Calculations on a Zn atom (bonded to 3 O; 3.88 Å from the defect) at interstitial H (charge -1; as H on metal; nearest metals Ga at 1.6 Å, Zn at 1.9 Å, Zn at 3.1 Å, In at 3.2 Å and In at 3.3 Å) in a-In–Ga–Zn–O with cation ratio In:Ga:Zn = 2:1:3 with DFT-r2SCAN (remark: not checked against measurements; a learned potential made the glass; usually not the lowest form at this charge; includes a lasting rearrangement of the glass; without the cell's charged background, about 0.2 eV higher per unit of positive charge; with the core hole its sign may differ) yield an initial-state Zn 1s core-level binding energy shift relative to the Zn average in the defect-free film of 0.54 eV and an initial-state Zn 1s core-level binding energy shift relative to the same atom in the defect-free structure of 0.02 eV. With DFT-r2SCAN, we obtain for a free-standing (100) slab, 0.72 nm thick, of ditantalum silicide (space group I4/mcm) (7-atomic-layer slab, Si termination on both surfaces, 300 K, current ∥ [001]) (remark: not checked against measurements) a ballistic conductance per unit width at E − E$_F$ = -0.2 eV of 7.26 G₀/nm, a ballistic conductance per unit width at E − E$_F$ = -0.1 eV of 8.20 G₀/nm, a ballistic conductance per unit width at E − E$_F$ = +0.1 eV of 6.04 G₀/nm and a ballistic conductance per unit width at E − E$_F$ = +0.2 eV of 5.08 G₀/nm. Calculations on P on the C site adjacent to Cl on the C site in 4H-silicon carbide (4H polytype, charge -1, spin 1/2, on the hexagonal site of C and the quasi-cubic site of C, about C1 symmetry, nucleus: C with 4 Si at 1.87 to 1.89 Å, 4.42 Å from the atom with the most spin) with DD-PBE0 on HSE06 geometries (remark: probably depends on the cell's size) yield a carbon-13 contact hyperfine coupling of 22.0 MHz, a dipolar part of the ¹³C hyperfine interaction, (A∥ − A$_{iso}$)/2 of 1.37 MHz and a local spin population from Voronoi analysis of 0.014 electrons. With DFT-HSE06, we obtain for N-on-O substitution close to the Al$_2$O$_3$/Al$_{0.25}$Ga$_{0.75}$N(0001) heterointerface (a-Al$_2$O$_3$/Al$_{0.25}$Ga$_{0.75}$N(0001) Ga-face, interface 1, 2.8 Å into the a-Al$_2$O$_3$, site bonded to 4 Al) (remark: one site in one model; this method missed its lab check) an isotropic 14N hyperfine parameter at the most spin-polarized atom in charge state 0 of 17.0 MHz. With r2SCAN+rVV10//rev-vdW-DF2, we obtain for the step CH$_3$OH* → CH$_2$OH* + H* on DMBD-precovered Ru(0001) (1.3 DMBD/nm²) (1.59 nm² cell, dmbd: 2,3-dimethylbutadiene) (remark: the same calculation in rev-vdW-DF2 missed its lab check on clean surfaces' barriers; the clean surface's cell may differ in width) a coverage-induced shift of the transition-state energy from its clean-surface value, both relative to the gas phase of 0.18 eV. Calculations on the reaction O-H* + O-Nb(NtBu)(NEt2)2* → (O)2Nb(NtBu)(NEt2)* + HNEt2 (later ligand exchange; following O-H* + Nb(NtBu)(NEt2)3 → O-Nb(NtBu)(NEt2)2* + HNEt2; the grafted Nb is bonded to one O of the surface) on non-crystalline SiO$_2$ bearing 4.1 surface OH groups per nm² (lateral cell size 1.45 nm²) with r2SCAN+rVV10 (remark: one patch of a glass that a learned potential made) yield a saddle-point distance R(H···N) of the bond formed in the reaction of 1.14 angstrom, a saddle-point distance R(Nb···O) of the bond formed in the reaction of 3.18 angstrom, a TS bond length of the scissile O-H bond of 1.36 angstrom and a TS bond length of the scissile Nb-N bond of 2.17 angstrom. Calculations on H$_2$(ads) → 2 H(ads) on Cp-covered Ir(211) (2.2 Cp nm⁻²) (lateral cell area: 1.82 nm²) with harmonic transition-state theory on RPBE//rev-vdW-DF2 (remark: it may split as it lands; the saddle is mainly another motion than the bond's breaking) yield a log10 of the forward rate constant in s⁻¹ at 200 °C of 9.9, a log10 of the forward rate constant in s⁻¹ at 300 °C of 10.3 and a log10 of the forward rate constant in s⁻¹ at 400 °C of 10.5. Calculations on Be on the Ga site adjacent to Al on the Ga site in beta-gallium oxide (charge state 0, total spin 1/2, Ga sites with CN = 4 (avg. Ga–O 1.84 Å) and CN = 6 (avg. 2.00 Å), point group ≈ C1) with PBEsol on HSE06 geometries yield a total spin-up minus spin-down population of the Al atoms of 0.00 electrons, a total spin-up minus spin-down population of the Be atoms of -0.01 electrons, a total spin-up minus spin-down population of the Ga atoms of -0.01 electrons and a total spin-up minus spin-down population of the O atoms of 1.02 electrons. Calculations on N on the O site adjacent to Hf on the Y site in cubic yttrium oxide (space group Ia$\bar{3}$) (charge +1, spin 1/2, on the Y site with 6 O at a mean 2.28 Å, about C1 symmetry, nucleus: Y with 5 O at 2.21 to 2.31 Å and 1 N at 2.50 Å, 2.5 Å from the atom with the most spin) with PBEsol on HSE06 geometries (remark: the isotropic part lacks core polarization) yield an A$_{iso}$(⁸⁹Y) of -10.2 MHz and an axial component b of the ⁸⁹Y hyperfine tensor (where A∥ = a + 2b) of -5.56 MHz. With r2SCAN+rVV10, we obtain for one Ne atom in amorphous phase of Sc$_2$O$_3$ (at one cell's bottleneck, in a ring of 4 Sc and 4 O atoms, centred 1.92 Å from the nearest atom of the undisturbed glass, closest contact Ne to O 2.16 Å) (remark: a learned potential made the glass) a jump distance of 3.8 angstrom, a largest shift in position of a glass atom from before to after the hop of 0.5 angstrom, an energy barrier for that single jump from its higher-energy side at coarser settings of 0.89 eV and a saddle-point energy of that single hop relative to its lower-energy endpoint (lower-precision settings) of 1.27 eV. Calculations on the reaction Ta-N + HCl → Ta-Cl + H-N of one molecule with one Ta-N bond in amorphous Ta3N5 (at one 2.06 Å bond picked as typical, with the attacked Ta bonded to 5 N, and the leaving N to 4 Ta at angles of 100°, 112° and 134° to the bond) with PBE0-D3(BJ) on r2SCAN+rVV10 geometries (remark: a learned potential made the glass; the molecule splits at another bond first; the attacked bond doesn't fully break) yield a computed HOMO–LUMO gap of the product cell at Γ of 3.07 eV. Calculations on the reaction MoF5* → MoF4* + F* on Si-terminated tetragonal MoSi2(112) precovered with 16.9 Si per nm² (1.24 nm² cell) with harmonic transition-state theory on r2SCAN+rVV10//rev-vdW-DF2 (remark: the same calculation in rev-vdW-DF2 missed its lab check on clean surfaces' barriers; the surface itself rearranges; the layer rearranges into a lower form than its reference; an adsorbed state may be short-lived; a ligand has nearly left the adsorbed molecule; the layer has a lower arrangement that the search missed; counts from the reactant's rearranged layer; no saddle, as the path falls straight to the products; may be too fast, as any rise to the separated fragments isn't counted) yield a log10 of the forward rate constant in s⁻¹ at 200 °C of 12.8, a log10 of the forward rate constant in s⁻¹ at 300 °C of 12.7 and a log10 of the forward rate constant in s⁻¹ at 400 °C of 12.6. Calculations on polar orthorhombic (Pca21) HfO$_2$ with La on 12.5% of the cation sites and compensating vacancies on 3.12% of the O sites ((001)-oriented film at +2% biaxial strain, single Hf$_{28}$La$_4$O$_{62}$ special quasirandom structure) with DFT-PBEsol (remark: not checked against measurements; the polar phase is strongly distorted) yield an a-axis length of 5.366 angstrom, a unit-cell dimension along the b axis of 5.193 angstrom and a c-axis lattice parameter of 5.078 angstrom. With LAK on r2SCAN geometries, we obtain for SnO2 (P42/mnm) with As on 2.08% of the Sn sites (5.7×10²⁰ cm⁻³) (periodic array of neutral dopants, at the undoped r2SCAN lattice, no spin-orbit coupling) (remark: the same calculation in HSE06 missed its lab check) a computed dopant-induced band-gap change ΔE$_g$ between host-derived band edges of -0.191 eV. With B3LYP-D4/C-PCM, we obtain for the first intermediate in the aqueous cleavage of the B-O bond of B(OH)2-OSi(OH)3 (a cluster model of borosilicate glass) by water (6 further explicit waters, in pure water, associative path; at this point: adduct) a B(central)–O(leaving) bond length of 1.445 angstrom. With ωB97M-V/SMD//B3LYP-D4, we obtain for the aqueous cleavage of the Si-Ge bond of Si(OH)F2-GeH3 (a cluster model of SiGe) by HF2⁻ (3 further explicit waters, etchant at 1 mol/L, associative path) (remark: this method missed its lab check; ωB97M-V's barriers for Ge and SiGe are far above those from measured etch rates) a Gibbs energy of activation at 25 °C taken as the largest increase from the reactants or any preceding minimum of 42.8 kJ mol⁻¹ and a log10 of the pseudo-first-order Eyring rate constant per bond in s⁻¹ at 25 °C and 1 mol/L etchant of 5.3. Calculations on a near-interface O vacancy with 2 N substituted for 2 O beside it, for amorphous Al$_2$O$_3$ on amorphous InGaZn$_4$O$_7$ (at a depth of 0.1 Å in amorphous Al$_2$O$_3$ from interface 1) with DFT-r2SCAN (remark: one site in one model; the glass itself may hold the carrier; involves a charge at which two N have bonded as N2 or its anion; the defect moves or rebonds away from this site; includes a wider rearrangement of the stack; the same calculation in HSE06 missed its lab check) yield an E$_t$ − E$_v$ (+6/+5), a-InGaZn$_4$O$_7$ of 0.31 eV and an E$_t$ − E$_v$ (+5/+3), a-InGaZn$_4$O$_7$ of 0.51 eV. Calculations on Bi diffusion via vacancies in zirconium carbide (space group Fm$\bar{3}$m) (substitutional on the C site, paired with V_C) with DFT-r2SCAN (remark: this method missed its lab check) yield an activation energy for diffusion with a frozen-in vacancy concentration of 3.42 eV. Calculations on S bound to a monovacancy in aluminum (space group Fm$\bar{3}$m) (vacancies in thermal equilibrium, S$_2$ partial pressure of 1 bar, neglecting compound formation) with DFT-r2SCAN (remark: not checked against measurements) yield a base-10 logarithm of the solid solubility of sulfur at 100 °C in atoms per matrix atom of -6.2, a base-10 logarithm of the solid solubility of sulfur at 400 °C in atoms per matrix atom of -4.8 and a base-10 logarithm of the solid solubility of sulfur at 800 °C in atoms per matrix atom of -4.1. With LAK on r2SCAN geometries, we obtain for a Ga atom (bonded to 6 O; to 5 O without the defect; 2.52 Å from the defect) at an O vacancy holding two H (charge +2; as one H on metal and a hydroxyl; the missing O was bonded to 1 In and 2 Ga; nearest metals Ga at 1.8 Å, Ga at 2.0 Å, In at 2.6 Å, In at 3.3 Å and In at 3.3 Å) in amorphous In-Ga-O with In:Ga = 2:1 (remark: such values missed their lab check; a learned potential made the glass; includes a lasting rearrangement of the glass) a nuclear quadrupole coupling constant C_Q of ⁷¹Ga of 24.2 MHz. With LAK on r2SCAN geometries, we obtain for InP (space group F-43m) doped with 6.1×10²⁰ cm⁻³ Pb occupying 3.12% of the In sublattice (periodic doping, neutral charge state, lattice vectors held at pristine r2SCAN+rVV10 values, SOC off) (remark: not checked against measurements; its carriers are neither clearly free nor bound) a ΔE$_{VBM}$ (doped minus undoped, host cores aligned) of -0.005 eV, a Bloch character retained by the valence band edge of 99 %, a fraction of the valence band edge state on lead of 0.7 % and an exchange splitting of the valence band maximum (minority minus majority spin) of 0.024 eV. Calculations on Y on the Hf site adjacent to La on the Hf site in monoclinic hafnium oxide (space group P2$_1$/c) (charge -1, spin 1/2, about C1 symmetry, nucleus: Hf with 7 O at 2.04 to 2.22 Å, 3.0 Å from the atom with the most spin) with r2SCAN on HSE06 geometries (remark: this charge is never the stable one) yield a local spin population from Voronoi analysis of -0.005 electrons. With LC-ωPBE-D3(BJ)/SMD//B3LYP-D4, we obtain for the aqueous cleavage of the Si-O bond of SiH2(GeH3)-OH (a cluster model of SiGe) by F⁻ (3 further explicit waters, etchant at 1 mol/L, associative path) (remark: this method missed its lab check; no saddle was found, so a constrained structure stands in for it) a free energy of the Si–F bond-forming transition state TS1 relative to the isolated reactants at 25 °C of 51.3 kJ mol⁻¹ and a free energy of the second transition state (Si–O bond breaking and hydrogen transfer) with respect to the isolated reactants at 25 °C of 87.2 kJ mol⁻¹. With r2SCAN on HSE06 geometries, we obtain for antisite O on the N sublattice adjacent to Al on the Si site in sinoite (disilicon dinitride oxide) (charge -1, spin 1/2, about C1 symmetry, nucleus: O with 1 Si at 1.59 Å and 1 Al at 1.74 Å, part of the defect, 2.73 Å from the atom with the most spin) (remark: this charge is never the stable one) an oxygen-17 quadrupole coupling constant (QCC) of -3.12 MHz and a local spin population from Voronoi analysis of 0.000 electrons.